Within a mean-field microkinetic model on r2SCAN+rVV10//rev-vdW-DF2 (worse than guessing on published processes), plasma-free ALD of Rh metal on Rh(211) with [RhCl(PF₃)₂]2 and Si₂H₆ (doses: 10 Pa for 2 s then 100 Pa for 10 s, with 5 s purges) (remark: this model missed its lab check; every site acts as a step edge in the model; some by-products' volatility is assumed; saturation is unsure, as dense layers rebuild the surface; the slab's lower magnetic state isn't used; unlimited, CVD-like growth from an endless supply of gas, with solid Rh2P favoured) is found to have a net growth per cycle (GPC) of Rh at 300 °C of 50 atoms/nm² and a net growth per cycle (GPC) of Rh at 400 °C of 61 atoms/nm².
Within a mean-field microkinetic model on RPBE//rev-vdW-DF2 (worse than guessing on published processes), thermal ALD of RhSi on Si-terminated MnP-type RhSi(011) (axes b < a < c) from Rh(C2H4)2Cp, then SiH3N(CH3)2 (doses: 10 Pa for 2 s then 100 Pa for 10 s, with 5 s purges) (remark: this model missed its lab check; the model has no sink for the precursor's carbon, so any that stays limits growth; no growth of RhSi; that may be false, as this functional puts deposition too far uphill) is found to have a net growth per cycle (GPC) of Rh at 400 °C of 0.00 atoms/nm² and a net growth per cycle (GPC) of Si at 400 °C of 0.00 atoms/nm².